reaction Ti(N(CH3)2)2Cl2* → Ti(N(CH3)2)Cl2* + N(CH3)2* on Al-terminated Al3Ti(110) precovered with 17.9 Ti per nm², in-plane cell area 1.4 nm²; rev-vdW-DF2 (remark: the surface itself rearranges; the program warned about an electronic state); d$_{TS}$(Ti-N), breaking bond: 2.78 angstrom; ν$_{imag}$ of the transition state (magnitude, slab frozen): 48 cm⁻¹; ΔE$_{ZPE}$‡ for the forward reaction: -0.02 eV